clean W(110) surface, surface W atom (bonded to 10 W, and to Xe of the adsorbate; level with the adsorbate-free surface's top heavy atom) beside reacted XeF2 (split into Xe (on W) and 2 × F (on W)), adsorbed at an areal density of 0.88/nm² by PBEsol ΔSCF on r2SCAN+rVV10 geometries (remark: its lab check passed, but had no case like this; other products may be lower) => core-level W 4f7/2 binding energy (from the Fermi level, calibrated to one measured line) 31.15 eV, core-level W 4f7/2 binding-energy shift (relative to the substrate's own line) -0.24 eV